r²SCAN run on BaLa2Pt (space group R-3m), neutral H interstitial, 28-atom cell finished: N(E) within ~0.4 eV of EF = 1.353 states/eV per atom
HSE run on YAu2Ga2 (space group I4/mmm, #139), Zn_Ga center, 1 in 10 (remark: doubtful: it includes the strain energy of another functional's geometry) finished: ΔE_sub = 0.2 eV
TPSS run on LiNbO3-type MgTiO3 finished: median optical transition energy = 6.500 eV
PBE0 run on double perovskite LiLa2RuO6, O_i^{0} center, 40-atom cell (remark: not the ground state) finished: calculated largest spacing between adjacent energy levels near the Fermi level = 3.089 eV, calculated HOMO-LUMO gap = 3.089 eV, total spin magnetic moment of the cell = 12 Bohr magnetons, max. atomic spin moment ms = 1.813 Bohr magnetons
PET-OMat-S (machine-learned potential) run on MoReS2Te2 (space group Imm2, #44), (110)-oriented surface, 10.0 Å film finished: specific surface energy = 0.5 J/m2
PET-OMat-S (machine-learned potential) run on FeNiB (space group Ima2, #46) finished: bulk elastic modulus = 239 GPa
r²SCAN run on La4PtSeS2 (space group P2/m, #10), V_S^{0} center (site 2 of 2), 32-atom cell finished: average outward displacement of the defect's nearest neighbors = 0.077 Å, greatest distance moved by any host atom = 0.093 Å
N12 run on Ga2AlB2P5 (space group Cm), Ge substituting for Ga (site 2 of 2), 1 in 10 finished: calculated largest spacing between adjacent energy levels near the Fermi level = 0.943 eV, calculated HOMO-LUMO gap = 0.000 eV
HSE run on SnZrO3 (space group R-3), sheet, 2 layers finished: electron affinity = 2.2 eV
SCAN run on K2AuP (space group Cmcm), Hg substituting for Au, 1 in 8 (remark: doubtful: it includes the strain energy of another functional's geometry) finished: ΔE_sub = 1.5 eV
MACE-MPA-0 (machine-learned potential) run on BaLaTe2 (space group R-3m, #166), (11-20)-oriented surface, 9.3 Å film finished: specific surface energy = 0.6 J/m2
PBEsol+DMFT run on Ti3NiS6 (space group P-31c, #163) finished: largest long-lived d-shell local moment in the paramagnetic state = 0.322 Bohr magnetons, max. instantaneous d moment = 1.502 Bohr magnetons